Simulation summary

Compound; Symmetry; System; Functional; Remark; Gallium-69 contact hyperfine constant [MHz]; Anisotropic part (A∥ − a_iso)/2 of the ⁶⁹Ga hyperfine interaction [MHz]
wurtzite GaN; P63mc; Ca on Ga's site next to In on Ga's site, charge 0, spin 1/2, about C1 symmetry, nucleus: Ga with 4 N at 1.93 to 1.96 Å, 1.96 Å from the atom with the most spin; DFT-HSE06; the isotropic part lacks core polarization; -95.4; 1.26
zinc-blende GaAs; -; complex of the As vacancy and C at the As position, charge +1, spin 1/2, about Cs symmetry, nucleus: Ga with 3 As at 2.41 Å, 4.27 Å from the atom with the most spin, mean of 2 alike; r2SCAN on HSE06 geometries; "this charge is never the stable one; the isotropic part lacks core polarization; in a test radical the isotropic part was over 25% off the all-electron value"; 36.9; 20.5